Calculated properties

DFT-HSE06 gives As1 Ga4 Sb3 (space group No. 156) (constrained to the In₄AsSb₃ lattice) a computed VBM–CBM gap of 0.00 eV. As measured, unstrained GaAs0.25Sb0.75 (alloy, F-43m) has a band gap of 0.68 eV (polycrystal, 300 K, optical).
DFT-r2SCAN predicts that Al2 Cu1 Li1 Se1 Te3 (space group No. 1) has a computed VBM–CBM gap of 1.96 eV.
DFT-PBEsol predicts that β1-Cu₃Al (-1% isotropic strain within the (111) plane) has a computed VBM–CBM gap of 0.00 eV.
WC gives As1 Ga2 Sb1 (space group No. 156) (pressure: 8 GPa) a computed VBM–CBM gap of 0.00 eV. Experiment gives GaAs0.5Sb0.5 (alloy, F-43m) at ambient pressure a band gap of 0.81 eV.